DFT results

Crystal; Symmetry; Method; Result
LiZrO(PO4); C2/c; r2SCAN; "⟨q_Bader⟩(Li) 0.91 e; ⟨q_Bader⟩(Zr) 2.77 e; ⟨q_Bader⟩(P) 3.90 e; ⟨q_Bader⟩(O) -1.52 e"
Sr2Cu4AlSi3; P-4m2; r2SCAN; "⟨q_Bader⟩(Sr) 1.34 e; ⟨q_Bader⟩(Cu) -0.64 e; ⟨q_Bader⟩(Al) 1.28 e; ⟨q_Bader⟩(Si) -0.46 e"
La3Pd3Ag intermetallic; C2/m; r2SCAN; "⟨q_Bader⟩(La) 1.41 e; ⟨q_Bader⟩(Pd) -1.24 e; ⟨q_Bader⟩(Ag) -0.51 e"
LaYGaAl intermetallic; F-43m; r2SCAN; "⟨q_Bader⟩(La) 1.08 e; ⟨q_Bader⟩(Y) 1.44 e; ⟨q_Bader⟩(Ga) -1.27 e; ⟨q_Bader⟩(Al) -1.25 e"
barium scandium iridium oxide Ba2ScIrO6; Fm-3m; r2SCAN; "⟨q_Bader⟩(Ba) 1.58 e; ⟨q_Bader⟩(Sc) 2.07 e; ⟨q_Bader⟩(Ir) 2.02 e; ⟨q_Bader⟩(O) -1.21 e"
Sr2Rh3Sn; R-3m; r2SCAN; "⟨q_Bader⟩(Sr) 1.28 e; ⟨q_Bader⟩(Rh) -0.86 e; ⟨q_Bader⟩(Sn) 0.03 e"
Heusler Pd2HfAl; -; r2SCAN; "⟨q_Bader⟩(Pd) -1.49 e; ⟨q_Bader⟩(Hf) 1.77 e; ⟨q_Bader⟩(Al) 1.20 e"
C3H4BrN3O3Pb; Pna21; r2SCAN+rVV10; "⟨q_Bader⟩(Pb) 1.41 e; ⟨q_Bader⟩(C) 1.32 e; ⟨q_Bader⟩(O) -1.26 e; ⟨q_Bader⟩(N) -0.96 e; ⟨q_Bader⟩(H) 0.49 e; ⟨q_Bader⟩(Br) -0.67 e"
Fe4Ni4Rh5 intermetallic; I4/m; r2SCAN; "⟨q_Bader⟩(Fe) 0.61 e; ⟨q_Bader⟩(Ni) -0.05 e; ⟨q_Bader⟩(Rh) -0.45 e"
NiPt3; R-3m; r2SCAN; "⟨q_Bader⟩(Ni) 0.48 e; ⟨q_Bader⟩(Pt) -0.16 e"
calcium platinum boride CaPt3B; P-6m2; r2SCAN; "⟨q_Bader⟩(Ca) 1.41 e; ⟨q_Bader⟩(Pt) -0.61 e; ⟨q_Bader⟩(B) 0.42 e"
ScPSe4; P-1; r2SCAN+rVV10; "⟨q_Bader⟩(Sc) 1.79 e; ⟨q_Bader⟩(P) 0.51 e; ⟨q_Bader⟩(Se) -0.57 e"
Pr2O2Te; I4/mmm; r2SCAN; "⟨q_Bader⟩(Pr) 2.08 e; ⟨q_Bader⟩(O) -1.40 e; ⟨q_Bader⟩(Te) -1.36 e"
Tl8TeI3Cl3; R-3m; r2SCAN+rVV10; "⟨q_Bader⟩(Tl) 0.59 e; ⟨q_Bader⟩(Te) -0.78 e; ⟨q_Bader⟩(I) -0.59 e; ⟨q_Bader⟩(Cl) -0.73 e"
Mo2Fe3Co intermetallic; P6_3/mmc; r2SCAN; "⟨q_Bader⟩(Mo) 0.35 e; ⟨q_Bader⟩(Fe) -0.09 e; ⟨q_Bader⟩(Co) -0.43 e"
barium palladium tin germanide Ba2Pd6SnGe; C2/m; r2SCAN; "⟨q_Bader⟩(Ba) 1.34 e; ⟨q_Bader⟩(Pd) -0.52 e; ⟨q_Bader⟩(Sn) 0.29 e; ⟨q_Bader⟩(Ge) 0.16 e"